DFT results

Compound & Symmetry & Case & Functional & Remark & Equilibrium charge state q at the dislocation core for E$_F$ = E$_{VBM}$ + E$_g$/2 [e] & Lowest-formation-energy charge state in the bulk crystal, E$_F$ at midgap [e] & Fermi level above the bulk VBM at which the defect in the bulk changes between charge states +3 and +1 [eV] & Fermi level above the bulk VBM at which the defect in the bulk changes between charge states +1 and -1 [eV] \\
\hline
cubic InP & F$\bar{4}$3m & V_P at the P core of the 90° Shockley partial dislocation, Burgers vector 1/6⟨112⟩, line along ⟨110⟩, glide plane (111), core structure: glide set, with the double-period reconstruction, one defect per 16.7 Å of line & HSE06 on r2SCAN geometries & not checked against measurements; a neighbour fills the vacancy at the core or in the bulk & -1 & 1 & 0.28 & 1.07 \\